* ordered Sr₀.₅Ca₀.₅F [R3̄m, no. 166]: DFT (r2SCAN) mean atomic volume 23 Å^3/atom